initially bare HfO2(-111) (monoclinic phase) + 10.7 HBr/nm² adsorbed, periodic surface cell, 1.31 nm² in area | r2SCAN+rVV10 (remark: a rebuilt layer, which a real surface needn't reach) | mean Bader charge before the modification (surface O bonded to 1 H of the added atoms): -1.39 e | mean Bader charge after the modification (surface O bonded to 1 H of the added atoms): -1.36 e | mean length of the intact back bonds to Hf before the modification (surface O bonded to 1 H of the added atoms): 2.196 Å | mean length of the intact back bonds to Hf after the modification (surface O bonded to 1 H of the added atoms): 2.244 Å